Calculated properties

When the (100) surface of Fe5Ni7 [C2/m] (5.3 Å film) is calculated with PBEsol+SOC, the surface energy is 2.72 J/m². When Ta2TiNb3Pt2 [C2] is calculated with HSE06, the computed band gap is 0.00 eV. When an AsGa2InN2(010) slab [Imm2] (7.3 Å slab) is calculated with r²SCAN, the surface energy is 0.86 J/m². When the (001) surface of Zr6N2O [Pnnm] (9.7 Å film) is calculated with HSE06, the computed band gap is 0.00 eV. When V_Cd^{0} (next to 2 Se and 2 Te) in Cd2Mg2SeTe3 [Pmm2] (calculated in a cell of 32 atoms) is calculated with DD-r²SCANH, the computed widest gap near the Fermi level is 2.378 eV, the computed gap between filled and empty levels is 2.378 eV, the net spin moment of the cell is 0.000 μB and the largest spin moment on one atom is 0.000 μB. We ran r²SCAN+rVV10 on Al_Ni^{0} (site 2 of 3) in Al3CoNi3Pt [Pm] (calculated in a cell of 24 atoms) and found that its density of states within about 0.4 eV of the Fermi level is 0.495 states/eV per atom. When an In2N4ScY(010) slab [P2_1/m] (5.0 Å slab) is calculated with HISS, the ionization potential is 4.63 eV. We ran rev-vdW-DF2 on Na3Ag2AuC6 [C2/m] and found that its computed band gap is 1.19 eV. We ran HSE06+D3(BJ) on an isolated sheet of HfS2SnTe2 [P2/m] (1 layer thick) and found that its computed band gap is 0.00 eV. When O11SrTa4 [P6_322] is calculated with r²SCAN+D3(BJ)-ATM, the formation energy is -3.24 eV per atom. When the (0001) surface of Ca2Ag6Zn [P-3m1] (12.1 Å film) is calculated with HSE12s, the work function is 3.96 eV. We ran HSE12s on SiY3 [Pnma] and found that its density of states within about 0.4 eV of the Fermi level is 0.928 states/eV per atom.